First-principles data

V₂SrBa₂O₈ in R3̄m, rhombohedral; HSE06; average volume per atom: 15.5 A^3/atom
IrTa₄C₂ in Cmcm, orthorhombic, neutral antisite Ta on the Ir sublattice, cell size N_atoms = 42; r2SCAN; mean outward displacement of first-shell atoms from the defect site: 0.029 Å; largest displacement of a host atom: 0.080 Å
Sc₂Y₂CSb₂ in I4/mmm, tetragonal, Ge-for-Sb substitution, 1 out of 10; r2SCAN+SOC (remark: doubtful: it includes the strain energy of another functional's geometry); substitution energy: 0.36 eV
IrScO₄ (001) in P2₁/c, monoclinic, 10.5 Å slab; r2SCAN+rVV10; D(E) averaged from about 0.2 eV below to about 0.2 eV above E_F: 0.568 states/eV per atom
KAs₂ in C2/m, monoclinic, Ba-for-K substitution, 1 out of 12; rev-vdW-DF2 (remark: doubtful: it includes the strain energy of another functional's geometry); substitution energy: -0.42 eV
InZn₂Ba₄ (101̄1) in R3̄m, rhombohedral, 14.6 Å slab; r2SCAN; WF: 2.28 eV
Ga₂InP₃ (100) in C2, monoclinic, 5.9 Å slab; r2SCAN; computed E_g^dir: 0.836 eV
Mo₆Ta₅Hf (001) in Immm, orthorhombic, 13.6 Å slab; PET-MAD-S 1.6 (machine-learned potential); E_surf: 2.92 J/m^2
Au5Cu6Zn in Immm, (001) surface, 17.7 Å film; PET-OMAD-S (machine-learned potential); E_surf: 1.35 J/m^2
InGa4P5 in R3m, (11-20) surface, 5.9 Å film; HSE06; computed E_g^dir: 1.327 eV
NbSeSI₂ in P1̄, triclinic, two-dimensional (2D) nanosheet, N = 2 layers; r2SCAN+D3(BJ); hole effective mass m_h* harmonically averaged over directions: 1.557 m0
ordered Ge₀.₈Si₀.₂ (100) in C2/m, monoclinic, H-capped slab of thickness 17.2 Å; r2SCAN; film thickness t between the outermost non-hydrogen atom centers: 16.00 Å; shortest distance between non-H atoms: 2.349 Å